{"formula": "tetragonal STO", "case": "substitutional Tc impurity at the Ti site, charge +1, spin 1, about C1 symmetry, nucleus: Ti with 6 O at 1.89 to 2.01 Å, 3.91 Å from the atom with the most spin", "xc": "DD-PBE0 on HSE06 geometries", "remark": "hardly checked against measurements for such a metal; some of the distortion may be the host's own", "⁴⁷Ti isotropic hyperfine coupling constant [MHz]": 1.06, "dipolar hyperfine constant T for ⁴⁷Ti (A∥ = a_iso + 2T) [MHz]": -0.07}
{"formula": "HZO", "sg": "No. 7", "case": "substitutional Al impurity at the Zr site adjacent to a substitutional Ti impurity at the Hf site, polar orthorhombic phase, Hf and Zr in alternate (001) planes, charge -2, spin 1/2, about C1 symmetry, nucleus: Ti with 6 O at 2.02 to 2.20 Å, part of the defect and with the most spin", "xc": "r²SCAN on HSE06 geometries", "remark": "transition-metal guests' couplings missed their lab check; much of the isotropic part may be the PAW potential's error; the orbital term is left out, and may be large; in a test radical the isotropic part was over 25% off the all-electron value", "⁴⁷Ti isotropic hyperfine coupling constant [MHz]": 21.9}